Calculated properties

Ba2PtNi (R3m), (11-20) surface, 4.3 Å film by r2SCAN → density of states within about 0.2 eV of the Fermi level 0.826 states/eV per atom, spin polarisation near the Fermi level -25.11 %, largest spin moment on one atom 0.463 μB
Ti2PtAl3 (#194), (10-10)-oriented surface, 13.4 Å thin film by PBEsol → density of states within about 0.2 eV of the Fermi level 0.990 states/eV per atom, spin polarisation near the Fermi level -6.58 %, largest spin moment on one atom 0.375 μB
MnNi2 (#141), (001)-oriented surface, 21.5 Å thin film by HSEsol → density of states within about 0.2 eV of the Fermi level 0.252 states/eV per atom, spin polarisation near the Fermi level -20.03 %, largest spin moment on one atom 4.120 μB
YMnPdSi2 (#119), (100)-oriented surface, 8.0 Å thin film by r2SCAN → density of states within about 0.2 eV of the Fermi level 0.395 states/eV per atom, spin polarisation near the Fermi level 37.74 %, largest spin moment on one atom 3.883 μB
TiFe2Rh, (110)-oriented film, ~8 Å thick by LDA → density of states within about 0.2 eV of the Fermi level 0.804 states/eV per atom, spin polarisation near the Fermi level -36.14 %, largest spin moment on one atom 2.705 μB
Ta2WCo9 (#164), (0001)-oriented surface, 18.6 Å thin film by PBEsol → density of states within about 0.2 eV of the Fermi level 1.155 states/eV per atom
Zr4AuAs (P4/mcc), (101) surface, 4.2 Å film by HSE12s+SOC → density of states within about 0.2 eV of the Fermi level 0.888 states/eV per atom
ThPd2Ge2 (I4/mmm), (100) surface, 8.5 Å film by r2SCAN → density of states within about 0.2 eV of the Fermi level 0.704 states/eV per atom
Hf3Zr6N (#36), (110)-oriented surface, 8.3 Å thin film by LDA → density of states within about 0.2 eV of the Fermi level 1.179 states/eV per atom
PtCu3 (#139), (100)-oriented surface, 9.3 Å thin film by rev-vdW-DF2 (remark: doubtful) → density of states within about 0.2 eV of the Fermi level 0.309 states/eV per atom
Ti4Co (I4/m) by HSE06 → density of states within about 0.2 eV of the Fermi level 0.808 states/eV per atom
BaPtGa3, (100) film, about 11 Å thick, with Ge for the outermost Ga by PBEsol → density of states within about 0.2 eV of the Fermi level 0.551 states/eV per atom
CaZn3Ga (#107) by r²SCAN+rVV10 → density of states within about 0.2 eV of the Fermi level 0.386 states/eV per atom
TiW6 (#148) by PBEsol → density of states within about 0.2 eV of the Fermi level 0.496 states/eV per atom
Y3C (R-3m) by rMS-RPBEl → density of states within about 0.2 eV of the Fermi level 1.148 states/eV per atom, mean Fermi velocity 1.758 10⁵ m/s
Pt4B (#166), (0001)-oriented surface, 5.3 Å thin film by PBEsol (remark: doubtful) → density of states within about 0.2 eV of the Fermi level 0.846 states/eV per atom
Sc2AuGa3 (#156) by r2SCAN → density of states within about 0.2 eV of the Fermi level 0.224 states/eV per atom
Nb3Al2 (#127), (100)-oriented surface, 7.0 Å thin film by PBEsol → density of states within about 0.2 eV of the Fermi level 0.941 states/eV per atom
L12 MnPd3 (#221), (111)-oriented surface, 4.4 Å thin film by HISS (remark: doubtful) → density of states within about 0.2 eV of the Fermi level 0.323 states/eV per atom, spin polarisation near the Fermi level -62.71 %
Hf2GaN (#166), (11-20)-oriented surface, 9.5 Å thin film by HSE06 → density of states within about 0.2 eV of the Fermi level 0.314 states/eV per atom
Rh2PdSi2 (#127), (100)-oriented surface, 13.8 Å thin film by r²SCAN+D3(BJ)-ATM → density of states within about 0.2 eV of the Fermi level 0.467 states/eV per atom
NbPtSi (#62), (010)-oriented surface, 3.8 Å thin film by LDA → density of states within about 0.2 eV of the Fermi level 0.769 states/eV per atom
Fe2CoPtB2 (Fmm2), (110) surface, 7.4 Å film by PBEsol → density of states within about 0.2 eV of the Fermi level 0.735 states/eV per atom, spin polarisation near the Fermi level -42.38 %, largest spin moment on one atom 2.701 μB
NbV2Ga2, (001)-oriented film, t_film ≈ 10 Å, surface ∥ parent {110}_tet by PBEsol → density of states within about 0.2 eV of the Fermi level 1.025 states/eV per atom, spin polarisation near the Fermi level -1.63 %, largest spin moment on one atom 1.046 μB
CaZnIn4, (110)-oriented film, thickness ≈ 13 Å, indices referred to the ordered cell, Sr substituted for the outermost Ca by HISS (remark: doubtful) → density of states within about 0.2 eV of the Fermi level 0.317 states/eV per atom
Ba2LaAg6, (10-10)-oriented film, film thickness ca. 7 Å, Miller–Bravais indices {11-20} in the underlying hexagonal lattice by PBEsol (remark: doubtful) → density of states within about 0.2 eV of the Fermi level 0.704 states/eV per atom
Pd3PtGe2 (#15), (001)-oriented surface, 7.6 Å thin film by BLYP → density of states within about 0.2 eV of the Fermi level 0.369 states/eV per atom
Sc3Se (#63), (001)-oriented surface, 4.2 Å thin film by LDA → density of states within about 0.2 eV of the Fermi level 1.716 states/eV per atom
PtIn2 (#140), (101)-oriented surface, 8.5 Å thin film by AM05 → density of states within about 0.2 eV of the Fermi level 0.491 states/eV per atom
XA-type Fe2CoSi, (110)-oriented surface, 7.8 Å thin film by r2SCAN (remark: doubtful) → density of states within about 0.2 eV of the Fermi level 0.525 states/eV per atom, spin polarisation near the Fermi level -38.52 %
Ti2Pd2Ag (P4/mbm), (100) surface, 11.1 Å film by HSE06 → density of states within about 0.2 eV of the Fermi level 0.678 states/eV per atom
MnFeCoNi (#156), (11-20)-oriented surface, 4.9 Å thin film by r2SCAN → density of states within about 0.2 eV of the Fermi level 0.649 states/eV per atom, spin polarisation near the Fermi level -48.28 %, largest spin moment on one atom 4.192 μB